At the PET-OMat-S (machine-learned potential) level, NiCu2Al3 [P4/mmm, No. 123] shows an energy of formation of -0.35 eV per atom.

In the lab, MoN (phase not stated) shows a formation enthalpy of -70 kJ/mol. According to r2SCAN+D3(BJ), delta1-molybdenum mononitride has an energy of formation of -0.46 eV per atom.

According to MACE-MPA-0 (machine-learned potential), Ta2RuCo [P4/mmm] (remark: not the ground state) has an energy of formation of -0.22 eV per atom.

At the GGA-PBE level, HfZrTa2O8 [Pm] (remark: doubtful: it includes the strain energy of another functional's geometry) shows an energy of formation of -2.96 eV per atom.

According to PBE+D3(BJ), Zn2CdPb [F-43m, No. 216] has an energy of formation of 0.25 eV per atom.

According to GGA-PBE, Nb3V3Sn2 [R32, No. 155] (remark: doubtful: it includes the strain energy of another functional's geometry) has an energy of formation of -0.08 eV per atom.

According to GGA-PBEsol, KScSn2O6 [Amm2, No. 38] has an energy of formation of -2.05 eV per atom.

According to LAK, scandium orthotantalate (ScTaO4) [P-1, No. 2] (remark: doubtful: it includes the strain energy of another functional's geometry) has an energy of formation of -3.54 eV per atom.

According to PBE+D3(BJ), TaMoN2Cl2 [P-6m2, No. 187] has an energy of formation of -0.20 eV per atom.

At the MACE-MPA-0 (machine-learned potential) level, LaRh2InBi [I4mm, No. 107] shows an energy of formation of -0.49 eV per atom.

According to GGA-PBEsol, TaWMoP3 [P3m1] has an energy of formation of -0.74 eV per atom.

In experiments on SiO2 (P41212), the formation enthalpy is -909.5 kJ/mol (α-cristobalite, 298 K). According to GGA-PBEsol, α-cristobalite silicon(IV) oxide [P41212, No. 92] has an energy of formation of -2.91 eV per atom.

At the SCAN level, Pb3ZrSn2O9 [Amm2] (remark: doubtful: it includes the strain energy of another functional's geometry) shows an energy of formation of -2.02 eV per atom.

At the RPBE level, Cu2InAlO4 [P-3m1, No. 164] (remark: doubtful: it includes the strain energy of another functional's geometry) shows an energy of formation of -1.35 eV per atom.

At the revPBE level, Li2TaNbO6 [R3, No. 146] (remark: doubtful: it includes the strain energy of another functional's geometry) shows an energy of formation of -2.48 eV per atom.

According to GGA-PBE, HfNb3O8 [Immm, No. 71] has an energy of formation of -2.69 eV per atom.

At the r²SCAN level, SnGe7Si4 [Cm, No. 8] (remark: doubtful: it includes the strain energy of another functional's geometry) shows an energy of formation of 0.06 eV per atom.

At the optB88-vdW level, HfSSe [P3m1] shows an energy of formation of -1.66 eV per atom.

At the revPBE level, InAu7O4 [C2/m, No. 12] (remark: doubtful: it includes the strain energy of another functional's geometry) shows an energy of formation of 0.00 eV per atom.

According to r²SCAN, Zn3SeTe2 [C222, No. 21] has an energy of formation of -0.48 eV per atom.

According to rVV10, WTa3Se5Te3 [P3m1, No. 156] has an energy of formation of -0.45 eV per atom.

At the LDA level, Mg2ZrGeO6 [Pmm2] (remark: doubtful: it includes the strain energy of another functional's geometry) shows an energy of formation of -2.67 eV per atom.

Measurements on MgS (rocksalt, Fm-3m) find a formation enthalpy of -347.2 kJ/mol (298 K). At the PBE+D3(BJ) level, magnesium monosulfide (MgS) [P63mc, No. 186] (remark: doubtful: it includes the strain energy of another functional's geometry) shows an energy of formation of -1.52 eV per atom.

According to PW91, AgInSi [I4mm, No. 107] has an energy of formation of 0.31 eV per atom.

According to SevenNet-0 (machine-learned potential), Fe2PtCo [I4/mmm, No. 139] has an energy of formation of -0.12 eV per atom.

At the r²SCAN level, TaSbS5 [I4mm, No. 107] (remark: doubtful: it includes the strain energy of another functional's geometry) shows an energy of formation of -0.22 eV per atom.

At the PET-OMat-S (machine-learned potential) level, Hf2Zr2CN3 [R-3m, No. 166] shows an energy of formation of -1.62 eV per atom.

At the GGA-PBEsol level, Al3As2Sb [P3m1, No. 156] shows an energy of formation of -0.29 eV per atom.

At the r²SCAN level, SrFe2HfO6 [R3, No. 146] shows an energy of formation of -2.64 eV per atom.

According to optB88-vdW, Sr3Ir2S7 [C2/m, No. 12] (remark: doubtful: it includes the strain energy of another functional's geometry) has an energy of formation of -1.26 eV per atom.

At the PBE+U level, CaLaV3O7 [P21, No. 4] shows an energy of formation of -2.86 eV per atom.

Experimentally, SrTiO3 (Pm-3m) has a formation enthalpy of -398.9 kcal/mol. According to GGA-PBE, cubic SrTiO3 [Pm-3m] has an energy of formation of -3.15 eV per atom.